Simulation summary

| compound | space group | functional | result |
|---|---|---|---|
| triclinic Na4FeAl3O8 | P1 | r2SCAN+U shifted to the HSE06 gap | RI (long-wavelength limit) 1.62; ion-clamped dielectric constant 2.61; refractive index at a wavelength of 589 nm 1.64; birefringence Δn at long wavelengths 0.008; birefringence (λ = 589 nm) 0.008; Abbe coefficient 38 |
| orthorhombic Ba4FeGa2S6F4 | Pnma | r2SCAN shifted to the HSE06 gap | RI (long-wavelength limit) 1.97; ion-clamped dielectric constant 3.87; refractive index at a wavelength of 589 nm 2.01; birefringence Δn at long wavelengths 0.052; birefringence (λ = 589 nm) 0.063; Abbe coefficient 30 |
| Cd3O2(SO4) | P-1 | r2SCAN shifted to the HSE06 gap | RI (long-wavelength limit) 1.81; ion-clamped dielectric constant 3.28; refractive index at a wavelength of 589 nm 1.85; birefringence Δn at long wavelengths 0.020; birefringence (λ = 589 nm) 0.015; Abbe coefficient 29 |
| orthorhombic CsBiCdTe3 | Cmcm | r2SCAN shifted to the HSE06 gap + spin-orbit coupling | RI (long-wavelength limit) 3.44; ion-clamped dielectric constant 11.8; refractive index at a wavelength of 589 nm 3.49; birefringence Δn at long wavelengths 0.786; birefringence (λ = 589 nm) 1.157; direct absorption edge (α = 1 μm⁻¹) 1.05 eV |
| tetragonal Ag5AlCl8 | I-4m2 | r2SCAN+rVV10 shifted to the HSE06 gap | RI (long-wavelength limit) 1.78; ion-clamped dielectric constant 3.17; refractive index at a wavelength of 589 nm 1.82; birefringence Δn at long wavelengths 0.007; birefringence (λ = 589 nm) 0.015; Abbe coefficient 25 |
| Ba8AsP3Br4 | R-3m | r2SCAN+rVV10 shifted to the HSE06 gap | RI (long-wavelength limit) 2.33; ion-clamped dielectric constant 5.42; refractive index at a wavelength of 589 nm 2.69; birefringence Δn at long wavelengths 0.023; birefringence (λ = 589 nm) 0.047; direct absorption edge (α = 1 μm⁻¹) 1.85 eV |
| rhombohedral CaSiCl | R-3m | r2SCAN+rVV10 shifted to the HSE06 gap | RI (long-wavelength limit) 2.73; ion-clamped dielectric constant 7.44; refractive index at a wavelength of 589 nm 3.11; birefringence Δn at long wavelengths 0.413; birefringence (λ = 589 nm) 0.595; direct absorption edge (α = 1 μm⁻¹) 1.81 eV |
| triclinic silver neptunyl(V) selenite | P-1 | r2SCAN shifted to the HSE06 gap | RI (long-wavelength limit) 1.97; ion-clamped dielectric constant 3.88; refractive index at a wavelength of 589 nm 2.01; birefringence Δn at long wavelengths 0.124; birefringence (λ = 589 nm) 0.130; Abbe coefficient 35 |